Computed values

Compound; Space group; Case; Functional; Remark; Result; observed
SnZnO2; P4mm; at 6 GPa; PBE+D3(BJ); -; volumetric change -15.01 %; -
NaLi2Bi3S6; C2/m; +1.5% equibiaxial strain in (010); PBE+D4; -; effective mass of electrons 0.25 mₑ; -
BaCaSn2O6; P4/mmm; -; PBE; -; incompressibility 140 GPa; -
LaCuOS; P4/nmm; +1.5% biaxial strain in the (110) plane; r2SCAN; -; computed energy band gap 2.1 eV; unstrained LaCuOS (ZrCuSiAs type, P4/nmm): band gap = 3.1 eV (direct)
niobium(IV) selenide (NbSe2); -; sheet, ΔL/L_0 = +1.5% along the in-plane direction orthogonal to a shortest lattice vector, other dimensions clamped; optB88-vdW; without LO-TO splitting; ω_max(Γ) 279 cm⁻¹; -
V2NbMoO8; Cmmm; +1% equibiaxial strain in (100); PET-OMat-S (machine-learned potential); doubtful: it relaxed to a cell whose proportions differ from the given one's by over 8%; average volume per atom 12 Å3/atom; -
Sr2OCl2; Cmmm; -; LDA; doubtful; hole effective mass (harmonic mean over directions) 1.950 mₑ; -
BaCd2Sb2; P-3m1; -; PBE; -; incompressibility 42 GPa; -